DFT results

Hf6InN (R-3), P substituting for N, 1 in 4; DFT (r2SCAN); density of states within about 0.4 eV of the Fermi level 0.763 states/eV per atom
Ti4WMn5 (P4/mmm); DFT (PBEsol); net magnetic moment 0.16 μB/atom
YAgAl (P-62m); PET-MAD-S 1.6 (machine-learned potential); shear modulus (Hill average) 39.68 GPa; Young's modulus (Hill average) 101.2 GPa; elastic constant C11 120.0 GPa; elastic constant C12 40.72 GPa; elastic constant C13 60.41 GPa; elastic constant C33 110.8 GPa
Ti6Fe2CoIr3 (I4mm); DFT (PBEsol); formation energy -0.65 eV/atom
hcp Al (P6_3/mmc), (10-11) slab, thickness t = 10.9 Å; BLYP; density of states within about 0.2 eV of the Fermi level 0.474 states/eV per atom
NbAu2 (P6/mmm), (10-10) surface, 16.0 Å film; r2SCAN+SOC; density of states within about 0.2 eV of the Fermi level 0.618 states/eV per atom
L12 FePt3 (Pm-3m), lead at the platinum position, on 1 of 24 sublattice sites; DFT (r2SCAN) (remark: not the ground state); substitution energy 1.30 eV
Sc2Ir5P2 (P4/mmm); N12; density of states within about 0.4 eV of the Fermi level 0.392 states/eV per atom
K2SnBr4 (C2/m), (110) slab, thickness t = 8.1 Å; hybrid DFT (HSE06); ionization energy 6.39 eV
Ba2UMnS5O (I4mm); DFT (PBEsol); volume 22.3 Å³/atom
NbV4In (F-43m); HISS; density of states within about 0.4 eV of the Fermi level 0.822 states/eV per atom
CuI2Br (P2_1/m); DFT (r2SCAN); formation energy -0.37 eV/atom
FeRhSe2 (P-4m2); rVV10; lattice constant a 3.864 Å; lattice constant c 5.376 Å
Ca3MgS3O (Amm2); mTASK; computed band gap 4.90 eV
Sc3CoAl5 (Amm2); DFT-LDA; density of states within about 0.4 eV of the Fermi level 0.559 states/eV per atom
Rh5PtNi2 (I4/mmm), neutral nickel-site vacancy, 32-atom simulation cell, with respect to the elemental phases; PET-OMat-S (machine-learned potential); formation energy 1.52 eV